First-principles data

Calculations on Br(ads) on Mo(111) with r2SCAN+rVV10//rev-vdW-DF2 (remark: the same calculation in rev-vdW-DF2 missed its lab check) yield an Ead (negative = bound) of -4.31 eV and a reaction energy of formation from gaseous HBr and gaseous H2 of -2.62 eV. Calculations on the N2H4 adsorbate on W(110) with optB88-vdW//rev-vdW-DF2 (remark: the same calculation in rev-vdW-DF2 missed its lab check) yield an Ead (negative = bound) of -1.80 eV and a reaction energy of formation from gaseous NH3 and gaseous H2 of 0.08 eV. Calculations on Hf(OEt)4 adsorbed on amorphous SiO2 with 4.1 Si-CH3 per nm² (coverage 0.34 per nm², intact) with rev-vdW-DF2//r2SCAN+rVV10 (remark: not checked against measurements; one small patch, and a learned potential made the glass; counts from the monomer, though the vapour can be largely dimers) yield an energy of adsorption, negative when adsorption is favorable of -0.78 eV. Calculations on the CH3I adsorbate on Rh(111) with r2SCAN+rVV10//rev-vdW-DF2 (remark: the same calculation in rev-vdW-DF2 missed its lab check; the slab's lower magnetic state isn't used) yield an Ead (negative = bound) of -1.40 eV and a reaction energy to form it from the gases CH4, HI and H2 of -0.67 eV. Calculations on N2O adsorbed on Ir(111) already carrying 2.9 CH2CHCH2 adsorbates per square nanometre (supercell area of 1.03 nm²) with rev-vdW-DF2 (remark: this method missed its lab check on clean surfaces) yield an Ead (negative = bound) of -0.90 eV and a change in E_ads with respect to the pristine surface (positive = less strongly bound) of -0.34 eV. Calculations on MoOBr adsorbed on Si-terminated Mo3Si(110) with optB88-vdW//rev-vdW-DF2 (remark: the same calculation in rev-vdW-DF2 missed its lab check) yield an Ead (negative = bound) of -5.16 eV and a formation energy relative to Mo(s), HBr(g), H2O(g) and H2(g) of -2.06 eV. With r2SCAN+rVV10, we obtain for HexSH adsorbed on amorphous Al2O3 with 7.2 OH per nm² (molecularly adsorbed at 0.45 per nm²) (remark: not checked against measurements; one small patch, and a learned potential made the glass; the surface is metastable, as it has a lower form) an energy of adsorption, negative when adsorption is favorable of -1.09 eV. With r2SCAN+rVV10//rev-vdW-DF2, we obtain for Al(C2H5)Cl2 on Al-terminated θ-CuAl2(001) (remark: the same calculation in rev-vdW-DF2 missed its lab check) an Ead (negative = bound) of -1.80 eV and a formation energy relative to Al(s), CH4(g), HCl(g) and H2(g) of -2.47 eV. With r2SCAN+rVV10//rev-vdW-DF2, we obtain for SiHBr3(ads) on hex. MoSi2(10-11) (Si-term.) (remark: the same calculation in rev-vdW-DF2 missed its lab check) an Ead (negative = bound) of -0.52 eV and a reaction energy to form it from the gases HBr, SiH4 and H2 of -2.93 eV. Calculations on PH3 on the 2×1 Si(100) surface, each dimer half OH- and half H-terminated, with the OH ends all on one side of the row (molecularly adsorbed at 0.85 per nm²) with RPBE-D3//r2SCAN+rVV10 (remark: not checked against measurements) yield an energy of adsorption, negative when adsorption is favorable of -0.29 eV. With rev-vdW-DF2//r2SCAN+rVV10, we obtain for AlMe2(OiPr) adsorbed on fluorinated monoclinic ZrO2(-111), with 18.0 F per nm² (molecularly adsorbed at 0.75 per nm²) (remark: not checked against measurements; counts from the monomer, though the vapour can be largely dimers; the surface is metastable, as it has a lower form; a bond of the surface opens) an energy of adsorption, negative when adsorption is favorable of -1.78 eV. Calculations on MoF6 on unpassivated C54-TiSi2(001) (molecularly adsorbed at 0.64 per nm²) with rev-vdW-DF2 (remark: not checked against measurements; the slab relaxes otherwise than in r2SCAN+rVV10; partly dissociated, with a bond stretched by over 18%; the thin slab distorts; the surface is metastable, as it has a lower form; at best metastable, as a reacted form is lower in r2SCAN+rVV10; a bond of the surface opens) yield an energy of adsorption, negative when adsorption is favorable of -3.23 eV. With r2SCAN+rVV10, we obtain for CF2/Ni(111), clean surface (molecularly adsorbed at 1.20 per nm²) (remark: this method missed its lab check) an energy of adsorption, negative when adsorption is favorable of -2.62 eV. Calculations on AlMe3 adsorbed on Ru(0001), with a quarter layer of O in hcp hollows (2×2) (coverage 0.99 per nm², intact) with r2SCAN+rVV10 (remark: not checked against measurements; partly dissociated, with a bond stretched by over 18%; counts from the monomer, though the vapour can be largely dimers; at best metastable, as a reacted form is lower in r2SCAN+rVV10) yield an energy of adsorption, negative when adsorption is favorable of -1.83 eV. With r2SCAN+rVV10, we obtain for AlMe3 adsorbed on hydroxylated anatase TiO2(001), with 4.7 terminal OH per nm² (coverage 0.78 per nm², intact) (remark: not checked against measurements; the real surface's reconstruction is left out; counts from the monomer, though the vapour can be largely dimers; at best metastable, as a reacted form is lower in r2SCAN+rVV10) an energy of adsorption, negative when adsorption is favorable of -1.37 eV. With r2SCAN+rVV10, we obtain for ethyl mercaptan adsorbed on the clean (100) surface of copper (molecularly adsorbed at 0.99 per nm²) (remark: this method missed its lab check) an energy of adsorption, negative when adsorption is favorable of -1.08 eV.